Computed values

Ba6PdAg5 (C2/m), neutral Pd interstitial, 36-atom cell | r²SCAN | largest shift of a host atom: 0.731 Å
CeCu2Si2 (I4/mmm), neutral Cu-on-Ce antisite, 25-atom cell, from the pure elements | r²SCAN | defect formation energy: 4.22 eV
D022 Al₃Nb | r²SCAN | density of states within about 0.4 eV of the Fermi level: 0.154 states/eV per atom
SrCuGe (P63/mmc), (11-20) surface, 6.2 Å film | r²SCAN | work function: 3.16 eV